First-principles data

PBEsol run on Q³ α-cristobalite SiO₂(101) surface (4.9 SiOH nm⁻²), band of the Zn-C stretch of CH2 bonded to C and Zn (one mode per cell) at the reacting site after the step O-SiMe3* + ZnEt2 → O-ZnEt* + SiMe3Et (earlier: SiMe3(NMe2) binds at O-H and loses NMe2 as HNMe2), computational cell 1.6 nm² in area (remark: not checked against measurements; the product may have lower forms; less sure, as it couples to atoms that were held) finished: infrared intensity per cell for polarization perpendicular to the surface = 15 km/mol